GGA-PBEsol run on Mn4Ni5 (I4/mmm) (remark: not the ground state; doubtful) finished: density of states within about 0.2 eV of the Fermi level = 1.122 states/eV per atom
rev-vdW-DF2 run on ZrSnS₂Te₂ (P-3m1, No. 164) (remark: doubtful) finished: density of states within about 0.2 eV of the Fermi level = 0.488 states/eV per atom
AM05 run on HfNi₃ (Pmmn, No. 59) finished: density of states within about 0.2 eV of the Fermi level = 0.448 states/eV per atom
DFT-LDA run on CrMoN₂ (P4/mmm, No. 123), under 9 GPa pressure finished: density of states within about 0.2 eV of the Fermi level = 0.737 states/eV per atom, mean Fermi velocity = 3.897 10⁵ m/s, spin polarisation near the Fermi level = 11.87 %, largest spin moment on one atom = 1.791 μB
r²SCAN run on V₅AgC₂ (Immm, No. 71) finished: density of states within about 0.2 eV of the Fermi level = 0.571 states/eV per atom
optB86b-vdW run on Sc2PSe (Pmmn) finished: density of states within about 0.2 eV of the Fermi level = 0.344 states/eV per atom
r²SCAN run on B1 YS finished: density of states within about 0.2 eV of the Fermi level = 0.443 states/eV per atom, mean Fermi velocity = 8.943 10⁵ m/s
DFT-LDA run on IrGe (Pnma, No. 62), under 12 GPa pressure finished: density of states within about 0.2 eV of the Fermi level = 0.501 states/eV per atom
PBEsol+D3 run on CeGaO₃ (Pm-3m, No. 221) finished: density of states within about 0.2 eV of the Fermi level = 2.368 states/eV per atom, spin polarisation near the Fermi level = 99.98 %, largest spin moment on one atom = 0.939 μB
BEEF-vdW run on Fe₇Ni₂ (P-3m1, No. 164), +1.2% (0001) biaxial strain finished: density of states within about 0.2 eV of the Fermi level = 1.066 states/eV per atom, spin polarisation near the Fermi level = -72.34 %, largest spin moment on one atom = 2.661 μB
GGA-PBEsol run on YAuZn₄ (F-43m, No. 216), in the unit cell of YRhZn₄ finished: density of states within about 0.2 eV of the Fermi level = 0.581 states/eV per atom
r2SCAN+rVV10 run on TiV₃Pb₂Ge₂ (P3m1, No. 156) finished: density of states within about 0.2 eV of the Fermi level = 0.763 states/eV per atom, spin polarisation near the Fermi level = 37.37 %, largest spin moment on one atom = 1.703 μB